Bi3OsO7 (P21, monoclinic) | r2SCAN | m_h* (∥ b): 0.37 mₑ | hole eff. mass (a direction): 0.60 mₑ | hole effective mass m_h* normal to the (001) plane: 42 mₑ
La2MgHfO6 (R-3) | r2SCAN | m_h (∥ ab): 2.9 mₑ | c-axis hole effective mass: 0.79 mₑ
Mg(IO3)2·4H2O (P21/c, monoclinic) | r2SCAN+rVV10 | hole effective mass at 3° from the normal to the bc plane: 4.8 mₑ | m_h* (∥ b): 13 mₑ | hole effective mass at 3° from the c axis: 17 mₑ
CuGe2P3 (Cc, monoclinic) | r2SCAN | valence-band hole effective mass at an angle of 3° to the reciprocal axis c*: 0.096 mₑ | m_h* (∥ b): 1.0 mₑ | m_h at 3° to [100]: 1.2 mₑ; vs measured: CuGe2P3 (F-43m): hole mass = 0.56 m_e (optical effective mass, p-type, Hall and infrared reflectivity)
UTe2Br2 (P-1, triclinic) | r2SCAN+rVV10 | hole effective mass at 10° from the c axis: 1.6 mₑ | m_h at 13° to [100]: 5.4 mₑ | effective mass of holes normal to the (010) plane: 27 mₑ
LiCa2AcSe4 (P2/m) | r2SCAN+rVV10 | hole effective mass at 4° from the normal to the bc plane: 0.57 mₑ | hole effective mass at 4° from the c axis: 1.4 mₑ | m_h* (∥ b): 2.5 mₑ
CuSnIrS4 (Imma, orthorhombic) | r2SCAN | m_h* (∥ b): 0.35 mₑ | c-axis hole effective mass: 2.3 mₑ | hole eff. mass (a direction): 3.9 mₑ
Rb2AgMg2F7 (I4/mmm, tetragonal) | r2SCAN | m_h (∥ ab): 2.8 mₑ
CdSeO3 (Pnma) | r2SCAN | m_h* (∥ b): 2.3 mₑ | hole eff. mass (a direction): 3.4 mₑ | c-axis hole effective mass: 4.1 mₑ
CdTaSbO6 (P-31c, trigonal) | r2SCAN | m_h (∥ ab): 2.7 mₑ | c-axis hole effective mass: 2.6 mₑ
FrCuO (Cmcm, orthorhombic) | r2SCAN+rVV10 | c-axis hole effective mass: 0.29 mₑ | m_h* (∥ b): 6.4 mₑ | hole eff. mass (a direction): 8.0 mₑ
C2H2O4 (P21/c) | r2SCAN+rVV10 | hole eff. mass (a direction): 0.70 mₑ | m_h* (∥ b): 7.4 mₑ | hole effective mass m_h* normal to the (001) plane: 12 mₑ
Cs3PrTm2Se6 (C2/m, monoclinic) | r2SCAN+rVV10 | hole eff. mass (a direction): 0.55 mₑ | m_h* (∥ b): 0.56 mₑ | hole effective mass m_h* normal to the (001) plane: 4.0 mₑ
Rb6Au2Br3Cl (C2/m, monoclinic) | r2SCAN+rVV10 | m_h* (∥ b): 1.8 mₑ | hole eff. mass (a direction): 42 mₑ
SrRhTeO6 (P-31c, trigonal) | r2SCAN | m_h (∥ ab): 3.9 mₑ | c-axis hole effective mass: 12 mₑ
Cs2Li2CeO4 (C2/m, monoclinic) | r2SCAN | m_h* (⊥ bc plane): 2.2 mₑ | m_h* (∥ b): 8.0 mₑ | c-axis hole effective mass: 8.8 mₑ